compound & space group & system & functional & remark & result \\
\hline
1T-TaSe2 & - & - & r2SCAN+rVV10 & - & states at Fermi level with spin-orbit coupling 0.54 per eV per atom \\
chalcopyrite CuInS2 & - & Cu self-interstitial, in the growth that favours it most & r2SCAN with HSE06 band edges & - & formation energy with Fermi level in mid gap 1.17 eV \\
L12 TiAl3 & Pm-3m & dilute Rh solute & DFT-r2SCAN & it replaces Al; with a chemical potential of -0.22 eV for the replaced atom & heat of solution from its element -2.60 eV \\
alpha-GeTe & R3m & interstitial Ge & r2SCAN+rVV10 with HSE06 band edges & - & zero phonon line (electron capture at charge +2) 0.44 eV; relaxation energy (electron capture at charge +2) 0.17 eV; mean phonon energy (electron capture at charge +2) 11 meV; lower bound on the Huang Rhys factor (electron capture at charge +2) 14.8; classical barrier to nonradiative capture (electron capture at charge +2) 0.11 eV; emission peak if radiative (electron capture at charge +2) 0.28 eV \\
HfTiO4 & P2/c & F on O's site, site 4g at 0.24 0.08 0.59 & DFT-HSE06 & further charges may be stable & transition level above valence band (+1/0) 3.76 eV; transition level below conduction band (+1/0) 1.06 eV \\
Cd2SeS & P3m1, #156 & N on the S site, in the growth that favours it most & r2SCAN+rVV10 with HSE06 band edges & - & formation energy with Fermi level at valence band top (charge +2) 3.34 eV; formation energy with Fermi level at valence band top (charge 0) 3.53 eV; formation energy with Fermi level at valence band top (charge -1) 3.83 eV \\
Ba3Sr3Sb2N2 & P6_3/mmc, #194 & missing Sb atom, site 2a at 0 0 0 & r2SCAN+rVV10 with HSE06 band edges & further charges may be stable & zero phonon line (electron capture at charge +2) 0.72 eV; relaxation energy (electron capture at charge +2) 0.23 eV; mean phonon energy (electron capture at charge +2) 29 meV; lower bound on the Huang Rhys factor (electron capture at charge +2) 7.9; classical barrier to nonradiative capture (electron capture at charge +2) 0.25 eV; emission peak if radiative (electron capture at charge +2) 0.48 eV \\
Cu0.25Zn0.75WO4 & P2/c, #13 & random substitutional alloy & DFT-r2SCAN & - & mean nearest neighbour distances (Zn–O) 2.11 Å; mean nearest neighbour distances (Cu–O) 2.09 Å \\